First-principles data

r2SCAN run on Fe2AlGe (Fm-3m), Si substituting for Ge, 1 in 8 finished: lattice constant a = 5.647 Å, mean distance from the doped site to its 8 nearest neighbours = 2.423 Å, change in volume per atom = -0.721 %
PBEsol run on Cs2Ni3S4 (P6_3/mmc, #194), Br substituting for S (BrS) (site 1 of 2), 1 in 16 (remark: doubtful: the moment doesn't fit the electron count, so bands are partly filled on this k-mesh) finished: net spin moment of the cell = 0.888 μB, largest spin moment on one atom = 0.188 μB
optPBE-vdW run on WNi2Si3 (Pmc2_1, #26) finished: volume = 13.3 Å³ per atom
r2SCAN run on Hf2CoGe2 (Cmmm, #65) finished: density of states within about 0.4 eV of the Fermi level = 0.433 states/eV per atom
PBEsol run on YSc3Zn8 (P3m1, #156), neutral Zn-on-Sc antisite (ZnSc) (next to 3 Sc, 1 Y and 12 Zn), 36-atom cell finished: density of states within about 0.4 eV of the Fermi level = 0.711 states/eV per atom
r²SCAN+D3(BJ)-ATM run on CdGa2HfO6 (P-3m1, #164) finished: computed band gap = 1.72 eV
HSE12 run on Li2PbSnS2Se2 (C2, #5), Sb substituting for S (SbS), 1 in 8 finished: computed widest gap near the Fermi level = 1.058 eV, computed gap between filled and empty levels = 1.058 eV, net spin moment of the cell = 1 μB, largest spin moment on one atom = 0.499 μB
HSE06 run on V2MoAu, slab model of the (100) surface, about 9 Å thick (on the ordered crystal's own axes) finished: computed band gap = 0.00 eV
PET-OMAD-S (machine-learned potential) run on CaPtGeSi2 (I4mm, #107), Zn substituting for Ge (ZnGe), 1 in 9 finished: substitution energy = 0.43 eV
LDA run on Ag5Cu2 (C2/m, #12) finished: computed band gap = 0.00 eV
r2SCAN run on V12MnAl3 (Pmmm, #47) finished: density of states within about 0.4 eV of the Fermi level = 1.087 states/eV per atom
mBEEF run on Ti2Pd3Ag (P4/mmm, #123) finished: density of states within about 0.2 eV of the Fermi level = 0.990 states/eV per atom
r2SCAN run on TiTaRuCo (Pmmm, #47), Mn substituting for Ta (MnTa), 1 in 8 finished: substitution energy = -0.20 eV
BEEF-vdW run on PbBi2S4 (R-3m), sheet, 2 layers finished: ionization potential = 6.73 eV
r2SCAN run on Mg3Si2, slab model of the (100) surface, about 8 Å thick, with Zn for the outermost Mg finished: work function = 3.82 eV
HSE06 run on ordered SnSe0.75S0.25Te (Cm, #8) (remark: doubtful: it includes the strain energy of another functional's geometry) finished: energy of mixing from SnSTe and SnSeTe in the P21/m structure = 0.390 meV/atom